Sr2HfTaO6 (P21/c, #14) / r2SCAN+rVV10 / volume 13.2 Å³ per atom
ZnIn2S4 (zinc indium sulfide) (P2/m, #10) / HSE06 / formation energy -0.77 eV per atom